Calculated properties

With DFT-PBE, we obtain for tetragonal Gd3 Mg4 Sr2 in I4/mmm a compression modulus of 26 GPa.